Computed values

Compound & Symmetry & Functional & Θ$_D$ [K] & experimental value \\
\hline
marcasite-type FeSe$_2$ & Pnnm & B3LYP & 446 & Debye temperature 366 K (calorimetric) \\